Computed values

At the transition-state theory on r²SCAN+rVV10 level, tricarbonyl(trimethylenemethane)ruthenium adsorbed on a full inhibitor layer of phenylphosphonic acid (bound by PhPO3H2 + OH* → PC6H6O3* + H2O; 3.4 per nm²), less one molecule per cell, on amorphous SiO2 surface with an OH density of 4.1 nm⁻² (10 Pa gas pressure, 1.45 nm² cell) (remark: not checked against measurements; one patch of a glass that a learned potential made; the slab has a lower form; with estimated vibrations) shows a log10 of the equilibrium fractional coverage by the intact molecule, ignoring reactions (250 °C) of -6.7. According to r²SCAN+rVV10, tricarbonyl(trimethylenemethane)ruthenium adsorbed on bare amorphous HfO2 surface (1.19 nm² of surface per supercell) (remark: one patch of a glass that a learned potential made; the adsorbed molecule has a nearly broken bond) has a molecular adsorption energy (negative if bound) of -1.24 eV. According to transition-state theory on r²SCAN+rVV10, the reaction Co(CO)3(NO) → Co(CO)3* + NO* on clean Ru(0001) (10 Pa gas pressure, 1.01 nm² cell) (remark: this method missed its lab check on sticking probabilities; the saddle may be that of another motion) has a log10 of the prefactor of the reaction from the adsorbed state in s⁻¹ (250 °C) of 13.1 and a log10 of the rate constant of the reaction from the adsorbed state in s⁻¹ (250 °C) of 8.9. At the transition-state theory on r²SCAN+rVV10 level, the reaction [C4H9S]* + Ru(acac)2(CO)2 → [C4H9S]Ru(acac)2(CO)* + CO (Ru(acac)2(CO)2 = bis(acetylacetonato)dicarbonylruthenium) at a full inhibitor layer of butanethiol (bound by BuSH → C4H9S* + ½ H2; 5.6 per nm²), less one molecule per cell, on pristine TiN(100) (10 Pa gas pressure, 1.78 nm² cell) (remark: not checked against measurements; a higher saddle may lie on the way; a structure isn't fully relaxed; from a constrained structure, not a true saddle; its electronic state is in doubt; the products lie above the transition state; the reference layer relaxed to a lower form; with estimated vibrations) shows a Arrhenius activation energy of the reaction from the adsorbed state (250 °C) of 3.06 eV, a log10 of the prefactor of the reaction from the adsorbed state in s⁻¹ (250 °C) of 9.7 and a log10 of the rate constant of the reaction from the adsorbed state in s⁻¹ (250 °C) of -19.8. According to rev-vdW-DF2//r²SCAN+rVV10, the reaction MoO2Br* + H2 → (MoO2Br·H2)* (with its H-H bond parted) on amorphous MoO3 with 4.1 OH per nm² (a model of molybdenum's native oxide), carrying the product of O-H* + MoO2Br2 → O-MoO2Br* + HBr (1.46 nm² cell) (remark: not checked against measurements; a structure isn't fully relaxed; one patch of a glass that a learned potential made; the path was followed in a higher electronic state; the precursor's own reaction is doubtful) has an activation barrier (from the adsorbed state) of 1.68 eV and a transition-state energy (relative to the separated reactants) of 1.62 eV. According to transition-state theory on optB88-vdW//r²SCAN+rVV10, the reaction AlCl3 → AlCl3* (between the inhibitors) at a full inhibitor layer of butanethiol (bound by BuSH → C4H9S* + ½ H2; 5.9 per nm²), less one molecule per cell, on bare Mo(110) (1.54 nm² cell, gas at 10 Pa) (remark: not checked against measurements; from a constrained structure, not a true saddle; the top may be a constrained point on the way into the layer; with estimated vibrations) has a Arrhenius activation energy of the reaction from the adsorbed state (250 °C) of 0.60 eV, a log10 of the rate constant of the reaction from the adsorbed state in s⁻¹ (250 °C) of 7.1, a log10 of the reverse rate constant in s⁻¹ (250 °C) of -4.2 and a log10 of the reaction probability per collision (250 °C) of -4.3. According to HSE06-D3(BJ)//r²SCAN+rVV10, the reaction O-H* + Si3H8 → O-SiH(SiH3)2* + H2 on amorphous Al2O3 surface with an OH density of 7.2 nm⁻² (1.11 nm² of surface per supercell) (remark: r2SCAN+rVV10 missed its lab check on barriers; a higher saddle may lie on the way; an unconfirmed saddle; one patch of a glass that a learned potential made; other bonds change too; the slab has a lower form) has a transition-state energy (relative to the separated reactants) of 0.23 eV. According to transition-state theory on rev-vdW-DF2//r²SCAN+rVV10, the reaction MoCl5 → MoCl4* + Cl* at a full inhibitor layer of pinacolborane (bound by HBpin → BC6H12O2* + ½ H2; 2.7 per nm²), less one molecule per cell, on clean W(110) (10 Pa gas pressure, 1.48 nm² cell) (remark: not checked against measurements; from a constrained structure, not a true saddle; other bonds change too; with estimated vibrations) has a log10 of the net rate per site in s⁻¹, ignoring competing reactions (250 °C) of 4.1, a log10 of the net rate per site in s⁻¹, ignoring competing reactions (400 °C) of 4.1 and a log10 of the net rate per site in s⁻¹, ignoring competing reactions (550 °C) of 4.0. According to optB88-vdW//r²SCAN+rVV10, H2 adsorbed on a full inhibitor layer of butanethiol (bound by BuSH → C4H9S* + H*; 5.1 per nm²) on bare C54-TiSi2(001) (1.57 nm² cell) (remark: r2SCAN+rVV10 missed its lab check on layers' densities and losses; the slab has a lower form) has a molecular adsorption energy (negative if bound) of -0.06 eV. According to rev-vdW-DF2//r²SCAN+rVV10, the reaction Hf(NEtMe)4 → Hf(NEtMe)3* + NEtMe* (Hf(NEtMe)4 = tetrakis(ethylmethylamido)hafnium) on bare W-terminated (0001) WC (0.88 nm² of surface per supercell) (remark: r2SCAN+rVV10 missed its lab check on barriers; crowded by its periodic images) has a transition-state energy (relative to the separated reactants) of -2.67 eV. At the rev-vdW-DF2//r²SCAN+rVV10 level, the reaction Mo(PhEt)2 → Mo(PhEt)* + PhEt (Mo(PhEt)2 = bis(ethylbenzene)molybdenum) on β-Si3N4(0001) with mixed OH/NH termination (6.0 and 6.0 groups per nm², respectively) (1.50 nm² of surface per supercell) (remark: r2SCAN+rVV10 missed its lab check on barriers; a higher saddle may lie on the way; a lower path may exist; the slab has a lower form) shows an activation barrier (from the adsorbed state) of 2.25 eV and a transition-state energy (relative to the separated reactants) of 1.46 eV. According to rev-vdW-DF2//r²SCAN+rVV10, the reaction [C4H9S]* + CoCp(CO)2 → C5H5* + [C4H9S]Co(CO)2 (CoCp(CO)2 = dicarbonyl(cyclopentadienyl)cobalt) at a full inhibitor layer of butanethiol (bound by BuSH → C4H9S* + ½ H2; 6.1 per nm²) on clean Cu(111) (1.48 nm² of surface per supercell) (remark: not checked against measurements; an inhibitor lifts off the surface, over an unknown barrier; from a constrained structure, not a true saddle; its electronic state is in doubt) has a transition-state energy (relative to the separated reactants) of 3.37 eV and an activation barrier (from the adsorbed state) of 3.72 eV. According to ωB97M-V//r²SCAN+rVV10, the reaction Ru(cymene)(chd·H)* + H2 → RuH(cymene)* + chd·H2 on amorphous Ta2O5 with an OH density of 4.7 nm⁻² and an adsorbed O-Ru(cymene)(chd·H)* left by O-H* + Ru(cymene)(chd) (1.27 nm² of surface per supercell) (remark: not checked against measurements; a higher saddle may lie on the way; a lower path may exist; one patch of a glass that a learned potential made; other bonds change too; the saddle may be that of another motion; the slab has a lower form) has an activation barrier (from the adsorbed state) of 1.01 eV, a transition-state energy (relative to the separated reactants) of 0.85 eV and a largest barrier from a minimum on the path itself of 1.56 eV. At the transition-state theory on rev-vdW-DF2//r²SCAN+rVV10 level, the reaction HfCl4 → HfCl4* (between the inhibitors) at a full inhibitor layer of 3-hexyne (bound by hexyne + H* → C6H11*; 2.8 per nm²) on Cu2O(100) with 5.6 bridging OH per nm² (a model of copper's native oxide) (1.43 nm² cell, gas at 10 Pa) (remark: not checked against measurements; a lower path may exist; from a constrained structure, not a true saddle; the top may be a constrained point on the way into the layer; with estimated vibrations) shows a log10 of the net rate per site in s⁻¹, ignoring competing reactions (150 °C) of -3.4, a log10 of the net rate per site in s⁻¹, ignoring competing reactions (250 °C) of -2.9 and a log10 of the net rate per site in s⁻¹, ignoring competing reactions (350 °C) of -3.2. At the transition-state theory on r²SCAN+rVV10 level, MoCl5 adsorbed on a full inhibitor layer of 3-hexyne (bound by hexyne → C6H9* + ½ H2; 3.2 per nm²), less one molecule per cell, on bare cubic TaN(100), distorted (1.54 nm² cell, gas at 10 Pa) (remark: not checked against measurements; its electronic state is in doubt; the ideal slab's distortion is peculiar to this cell; with estimated vibrations) shows a log10 of the equilibrium fractional coverage by the intact molecule, ignoring reactions (400 °C) of 0.0. According to rev-vdW-DF2//r²SCAN+rVV10, tricarbonyl(trimethylenemethane)ruthenium adsorbed on a full inhibitor layer of aniline (bound by aniline + OH* → C6H6N* + H2O; 3.3 per nm²) on hydroxylated hexagonal La2O3(0001) (10.0 OH/nm²) (1.20 nm² of surface per supercell) (remark: not checked against measurements; includes a rearrangement of the surface; the slab has a lower form; the surface has many forms, and lower ones may exist) has a molecular adsorption energy (negative if bound) of -0.63 eV.